Calculated properties

an O vacancy with 2 N in place of 2 O beside it near the interface of amorphous SiO2 on amorphous InGaZnO4, 1.3 Å into the amorphous InGaZnO4 from interface 1 by hybrid DFT (HSE06) (remark: one site in one model) => net magnetic moment (spin only) in charge state +2 0.00 μ_B
SiO2/Si(001) (model 3), Si dangling bond (backed by three Si, a model of the Pb1 centre) with added F near the interface, Si side of interface 1, d = 1.1 Å by hybrid DFT (HSE06) (remark: one site in one model) => net magnetic moment (spin only) in charge state 0 0.00 μ_B, d_min of the F atom (bond to Si, q = 0) 1.611 Å, intrinsic atomic orbital charge, F atom, q = 0 -0.54 e